Computed values

phonons at Γ and the response to a field (r2SCAN+rVV10) predicts that MgZn3Te4 (I-42m, No. 121) has a static permittivity, as AMSET was given it of 9.5 and a polar phonon's effective energy of 27 meV.
phonons at Γ and the response to a field (r2SCAN+rVV10) predicts that CuIn5Te8 (P-42m, No. 111) has a static permittivity, as AMSET was given it of 13.0 and a polar phonon's effective energy of 17 meV.
phonons at Γ and the response to a field (r2SCAN) gives alpha-ScO(OH) (Pnma, No. 62) a static permittivity, as AMSET was given it of 11.8 and a polar phonon's effective energy of 78 meV.
phonons at Γ and the response to a field (r2SCAN+rVV10) gives Ag2Ga2TeS3 (C2, No. 5) a static permittivity, as AMSET was given it of 10.0 and a polar phonon's effective energy of 29 meV.
phonons at Γ and the response to a field (r2SCAN) predicts that ZnInAsTe (R3m) has a static permittivity, as AMSET was given it of 13.3 and a polar phonon's effective energy of 25 meV.
phonons at Γ and the response to a field (r2SCAN+rVV10) predicts that In2SbP (I-42d, No. 122) has a static permittivity, as AMSET was given it of 15.1 and a polar phonon's effective energy of 32 meV.
phonons at Γ and the response to a field (r2SCAN) gives AgCd2AlS4 (I-4) a static permittivity, as AMSET was given it of 8.5 and a polar phonon's effective energy of 35 meV.
phonons at Γ and the response to a field (r2SCAN) predicts that Zn2Si2SbAs3 (C2, No. 5) has a static permittivity, as AMSET was given it of 13.5 and a polar phonon's effective energy of 32 meV.
phonons at Γ and the response to a field (r2SCAN) predicts that Mg5CdO6 (C2/m, No. 12) has a static permittivity, as AMSET was given it of 12.6 and a polar phonon's effective energy of 77 meV.
phonons at Γ and the response to a field (r2SCAN) gives Te2O5 (P2_1, No. 4) a static permittivity, as AMSET was given it of 14.0 and a polar phonon's effective energy of 59 meV.
phonons at Γ and the response to a field (r2SCAN+rVV10) gives BeCdSn2P4 (I-4) a static permittivity, as AMSET was given it of 12.6 and a polar phonon's effective energy of 39 meV.
phonons at Γ and the response to a field (r2SCAN+rVV10) predicts that YAgTe2 (P-42_1m, No. 113) has a static permittivity, as AMSET was given it of 17.2 and a polar phonon's effective energy of 21 meV.